r2SCAN predicts that Sc2Cu3 [Fdd2, No. 43] has a V/N of 16.1 Å^3/atom.

r2SCAN+rVV10 predicts that Y2AlTe [Cmcm, No. 63] has a V/N of 27.0 Å^3/atom.